First-principles data

Crystal, Space group, System, Method, Remark, Result
SrInAlGe2, P3m1, "thallium on the aluminum site (TlAl), substitution level 1/9", DFT (PBEsol), -, density of states within about 0.4 eV of the Fermi level 0.160 states/eV per atom
Cs3K2LiBi2, R-3m, -, MACE-MPA-0 (machine-learned potential), -, formation energy -0.4 eV per atom
Cd3SSe2, P3m1, "Ga substituting for Cd (site 3 of 6), 1 in 18", vdW-DF3-opt2, doubtful: it includes the strain energy of another functional's geometry, substitution energy 0.6 eV
(110)-oriented Mg4Ag5Sn surface, P4/mmm, 7.2 Å thin film, PET-MAD-S 1.6 (machine-learned potential), -, surface energy 0.8 J/m²
MoNi3, P63/mmc, -, vdW-DF-C09, -, density of states within about 0.4 eV of the Fermi level 1.070 states/eV per atom
auricupride (AuCu3), -, "gallium on the copper site (GaCu), substitution level 1/24", hybrid DFT (HSE06), -, substitution energy -0.3 eV
HfTiCu2Ge4, P4mm, "W substituting for Ti, 1 in 4", PET-MAD-S 1.6 (machine-learned potential), -, substitution energy 1.8 eV
Ag3Al, C2/c, "gold on the silver site (AuAg) (next to 8 Ag and 4 Al), substitution level 1/24", mBEEF, doubtful: it includes the strain energy of another functional's geometry, substitution energy -0.5 eV
ThCo2P2, P4/nmm, "Bi substituting for P (4-fold site), 1 in 12", DFT (r2SCAN), -, substitution energy 4.0 eV
D03 Fe3Ga, Fm-3m, "mercury on the gallium site (HgGa), x_Hg = 12.5%", v2-sregTM, "doubtful: the average over energy may be far from the value at the Fermi level itself, and can even change the other way", density of states within about 0.4 eV of the Fermi level 0.900 states/eV per atom; spin polarisation near the Fermi level -41.68 %
NbMo3, Fm-3m, -, DFT (LDA), -, calculated band gap 0.0 eV
Sn2Si5, P1, "phosphorus on the silicon site (PSi) (site 7 of 10), substitution level 1/20", SCAN, doubtful: it includes the strain energy of another functional's geometry, substitution energy 0.4 eV